First-principles data

Calculations on Ir3 Sn3 Th2 Zr1 (space group Amm2) with PBEsol yield a calculated density of 13.01 g/cm3 and a density of states at the Fermi energy of 0.25 per eV per atom. With r2SCAN, we obtain for rock-salt YSe (space group Fm-3m) a calculated density of 5.84 g/cm3, an E_compound − E_competing phases of -27 meV per atom, a cohesive energy Ec of 5.33 eV per atom and a density of states at the Fermi energy of 0.50 per eV per atom. Calculations on CaNi4Al2 (space group P42/mnm) with r2SCAN yield a calculated density of 5.55 g/cm3, an E_compound − E_competing phases of 129 meV per atom, a cohesive energy Ec of 4.30 eV per atom and a density of states at the Fermi energy of 0.53 per eV per atom. With BEEF-vdW, we obtain for rock-salt ScSb (space group Fm-3m) a calculated density of 5.35 g/cm3 and a density of states at the Fermi energy of 0.18 per eV per atom. Calculations on As4 Ba1 O7 (space group P6/mmm) with optB86b-vdW yield a calculated density of 4.75 g/cm3 and an E_compound − E_competing phases of 295 meV per atom. Calculations on YTeF (space group P4/nmm) with r2SCAN yield a calculated density of 5.64 g/cm3, an E_compound − E_competing phases of 98 meV per atom and a cohesive energy Ec of 5.26 eV per atom. With rev-vdW-DF2, we obtain for Cs1 O3 Ta1 (space group R-3) a calculated density of 6.72 g/cm3 and an E_compound − E_competing phases of 30 meV per atom. As measured, AgO (P21/c) has a density of 7.4 g/cm³ (pycnometer). With r2SCAN, we obtain for AgO (space group Fm-3m) a calculated density of 8.38 g/cm3, an E_compound − E_competing phases of 113 meV per atom, a cohesive energy Ec of 2.90 eV per atom and a density of states at the Fermi energy of 0.66 per eV per atom. Calculations on Br6 Mg1 Na1 Sc1 (space group C2) with r2SCAN+rVV10 yield a calculated density of 3.62 g/cm3, an E_compound − E_competing phases of 22 meV per atom and a cohesive energy Ec of 3.60 eV per atom. In the lab, CsBr (CsCl type, Pm-3m) shows a density of 4.43 g/cm³. In the lab, CsBr (Pm-3m) shows a cohesive energy of 141.9 kcal/mol. With r2SCAN+rVV10, we obtain for rock-salt CsBr a calculated density of 3.75 g/cm3, an E_compound − E_competing phases of 42 meV per atom and a cohesive energy Ec of 3.15 eV per atom. Calculations on K1 O4 Sr1 Ta1 (space group I4mm) with r2SCAN yield a calculated density of 6.00 g/cm3 and a cohesive energy Ec of 6.12 eV per atom. Calculations on O3 Rb2 Zr1 (space group Cmcm) with r2SCAN yield a calculated density of 4.06 g/cm3, an E_compound − E_competing phases of 113 meV per atom and a cohesive energy Ec of 5.17 eV per atom. Calculations on double perovskite Sr2CoNbO6 (space group Fm-3m) with r2SCAN yield a calculated density of 6.01 g/cm3, an E_compound − E_competing phases of -21 meV per atom and a cohesive energy Ec of 5.94 eV per atom. Calculations on BaSiAs2 (space group C2/m) with r2SCAN yield a calculated density of 4.63 g/cm3 and a cohesive energy Ec of 3.89 eV per atom. Calculations on Ge4 Mg2 O18 Te1 Zn5 (space group P3) with PBEsol yield a calculated density of 5.89 g/cm3. With optB86b-vdW, we obtain for Ca2 Ga2 S3 Se2 (space group P-3m1) a calculated density of 3.61 g/cm3 and an E_compound − E_competing phases of 29 meV per atom.